(110)-oriented orthorhombic S1 Sb1 Sc3 surface (Pnma)
functional: r2SCAN+rVV10
surface energy: 1.3 J/m2

CdHfO3 (R-3), neutral O vacancy
functional: r2SCAN meta-GGA
change of the net moment by a vacancy: 0.00 μB

tetragonal BaO₂ (I4/mmm)
functional: a search for hops corrected in HSE06 (with a learned potential, which alone relaxed some or all structures)
migration barrier for interstitial Cu along the easiest path, by HSE06: 0.157 eV

monoclinic Fe1 Rh3 Sb8 (P2/m)
functional: r2SCAN meta-GGA
largest atomic moment: 2.08 μB
magnetisation: 0.00 T
size of the spin polarisation at Fermi level: 0.00 %
lead of parallel spins over the best other order: -6 meV per magnetic atom

hexagonal Ag1 Cu1 Ga2 O4 (P6̄m2), interstitial oxygen
functional: r2SCAN, against HSE06's band edges
defect's donor level, below the conduction-band bottom: 0.90 eV
defect's deepest level, from the nearer band edge: 0.74 eV

(010)-oriented orthorhombic N1 Ti3 Zn1 surface (Cmcm)
functional: r2SCAN meta-GGA
remark: on (010), with the saddle 0.85 eV below the gas
barrier to splitting gaseous H2O in r2SCAN: 0.00 eV

triclinic O28 Ta8 V1 Zn7 (P1)
functional: PBE0
energy of formation: -2.5 eV/atom

(103)-oriented tetragonal Pt3 Sb1 surface (I4/mmm)
functional: r2SCAN meta-GGA
surface energy: 1.0 J/m2

tetragonal Ba2 Hf1 O6 Ti1 (P4mm)
functional: evGW0
theoretical band gap: 4.8 eV
experiment: BaHf0.5Ti0.5O3 (alloy, amorphous): optical gap = 4.6 eV (film, spectroscopic ellipsometry)

tetragonal Ba1 C4 O4 (I4/mcm)
functional: HSE06 hybrid DFT
theoretical least direct gap: 4.25 eV

triclinic B16 O48 Sb1 Sr7 Zr8 (P1)
functional: r2SCAN0
volume: 12 Å³/atom

Hf2ZrGaN (Cmcm)
functional: r2SCAN meta-GGA
volume: 17 Å³/atom

Ag2HgGeTe2S2 (C2)
functional: the study of doping limits (r2SCAN+rVV10, against HSE06's band edges)
n-type doping limit below the conduction-band bottom: 0.115 eV

Ag2GaAlSe4 (I-4)
functional: HSEsol
energy of formation: -0.7 eV/atom

rhombohedral B2 O6 Pb1 Sn1 (R3̄)
functional: r2SCAN+rVV10
shear modulus: 51 GPa
Young's modulus: 135 GPa

(111)-oriented cubic Gd3 O6 Y1 surface (Ia3̄)
functional: r2SCAN+rVV10
surface energy: 1.2 J/m2

Sr2Ti3O8 (C2/m), Y on Ti's site
functional: r2SCAN, against HSE06's band edges
defect's donor level, below the conduction-band bottom: 3.46 eV
defect's acceptor level, above the valence-band top: 1.05 eV
defect's deepest level, from the nearer band edge: 1.05 eV

tetragonal Mo2 O6 Ta1 (P4₂/mnm)
functional: HSE06 hybrid DFT
energy of formation: -2.2 eV/atom

(101̄2)-oriented hexagonal As1 C3 Hf4 surface (P6₃/mmc)
functional: r2SCAN meta-GGA
work function: 3.6 eV

Mg4Te3S (Pmm2), neutral Mg vacancy, Mg-rich
functional: r2SCAN+rVV10
defect formation energy: 4.2 eV

orthorhombic Mo4 N3 (Imm2), isolated Ti impurity
functional: r2SCAN meta-GGA
heat of solution of Ti: -2.33 eV
heat of solution of Ti at saturation: 0.47 eV
change of volume by one atom of Ti: -0.6 Å³

orthorhombic Al1 C3 Y3 (Pmma)
functional: r2SCAN+rVV10
surface energy of the lowest termination of the easiest face: 1.20 J/m²
work function of the lowest termination of the easiest face: 3.44 eV

MgGeAs2 (I-42d)
functional: HSE06 hybrid DFT
energy of formation: -0.3 eV/atom

orthorhombic Al2 O4 Sn1 (Ama2), cobalt in an interstitial position
functional: the study of a defect (r2SCAN, against HSE06's band edges)
defect's formation energy in mid-gap, under the growth that favours it: 2.08 eV
interstitial's formation energy in mid-gap, from its element: 2.08 eV

Mg2TeO5 (Cmcm)
functional: G₀W₀@r2SCAN, before the exciton
theoretical band gap by G0W0, before the exciton: 5.42 eV

monoclinic Gd1 I6 Sb1 (C2)
functional: r2SCAN+rVV10
remark: the magnetic order is undecided
net moment: 0.9 μB/atom

monoclinic Bi1 Ca2 Ga1 O6 (P2₁/c)
functional: r2SCAN meta-GGA
volume: 12 Å³/atom

monoclinic Mg1 Mo2 O7 (P2₁/c), nitrogen in an interstitial position
functional: r2SCAN meta-GGA
binding energy of one added N atom: -3.02 eV
volume that one added N atom takes up: 0.6 Å³
change of the cell's net moment with one N atom added: 1 μB

cubic Ir4 Mg3 Ta1 (Im3̄m)
functional: r2SCAN meta-GGA
bulk modulus: 203 GPa

trigonal Ni25 Si9 (P3̄)
functional: DFT-LDA
volume: 10 Å³/atom

CuAu-I ordered In₀.₅Ga₀.₅As
functional: r2SCAN+rVV10
energy of formation: -0.4 eV/atom

(102̄)-oriented monoclinic Ba3 La4 O9 surface (Cc)
functional: r2SCAN meta-GGA
surface energy: 0.8 J/m2